First-principles data

CH3F/t-MoSi2(112) (Si-terminated) was studied in rev-vdW-DF2, where its C-H bond length of the adsorbed species equals 1.10 Å and its C-F bond length of the adsorbed species equals 1.41 Å.